First-principles data

## MoS5Se3W3 (space group P3m1, #156), +1.6% uniaxial strain parallel to [11-20]
rVV10 results
lowest optical phonon at the zone centre (negative if imaginary): 14.97 cm⁻¹

## Ge2HfO8Si (space group I-4m2, #119)
DFT (PBEsol) results
lowest optical phonon at the zone centre (negative if imaginary): 107.3 cm⁻¹
mean electronic relative permittivity: 4.650
lattice thermal conductivity along the c axis at 300 K: 2.136 W/(m K)
long-wavelength refractive index (mean over directions): 2.156

## Co2P2Y (space group I4/mmm, #139), -0.8% (100) biaxial strain
SevenNet-l3i5 (machine-learned potential) results
lowest optical phonon at the zone centre (negative if imaginary): 153.5 cm⁻¹

## rhombohedral LN (space group R3c, #161), -0.5% (11-20) biaxial strain
HSE06 hybrid DFT results
lowest optical phonon at the zone centre (negative if imaginary): 153.6 cm⁻¹

## C3HfZr2 (space group P3m1, #156), +1.6% (0001) biaxial strain
r2SCAN meta-GGA results
lowest optical phonon at the zone centre (negative if imaginary): 85.19 cm⁻¹

## NbPt3 (space group Pm-3m, #221)
PET-OMat-S (machine-learned potential) results
lowest optical phonon at the zone centre (negative if imaginary): 93.78 cm⁻¹

## Mg3S2Se4Zn3 (space group Cm, #8), -1% uniaxial strain parallel to [010]
MACE-MPA-0 (machine-learned potential) results
lowest optical phonon at the zone centre (negative if imaginary): 50.92 cm⁻¹

## CdPRb (space group P63/mmc, #194)
vdW-DF results
lowest optical phonon at the zone centre (negative if imaginary): 48.67 cm⁻¹

## HfMo3S7Te (space group P3m1, #156)
HSE06+D3(BJ) results
lowest optical phonon at the zone centre (negative if imaginary): 21.62 cm⁻¹

## AlGa2In2Sb5 (space group Imm2, #44)
PET-OMAD-S (machine-learned potential) results
lowest optical phonon at the zone centre (negative if imaginary): 36.30 cm⁻¹

## Cl5Cs4Tl (space group I4, #79), -1.2% uniaxial strain parallel to [100]
DFT (PBEsol) results
lowest optical phonon at the zone centre (negative if imaginary): 33.53 cm⁻¹
mean electronic relative permittivity: 2.791
long-wavelength refractive index (mean over directions): 1.671

## orthorhombic bismuth metasilicate (space group Cmc21, #36), shear strain of +3.6% between the [001] and [010] directions
DFT (PBEsol) results
lowest optical phonon at the zone centre (negative if imaginary): 60.86 cm⁻¹
mean electronic relative permittivity: 5.012
long-wavelength refractive index (mean over directions): 2.239